Simulation summary

Task: estimate the LAK on r2SCAN geometries result for an O atom (bonded to 1 In and 2 Ga at 1.83 to 2.18 Å) in amorphous InGaZnO4 of low density (4.75 g/cm³) (defect-free, quenched sample 8) (remark: such values missed their lab check; a learned potential made the glass).
Answer: quadrupole coupling C_Q of ¹⁷O 5.27 MHz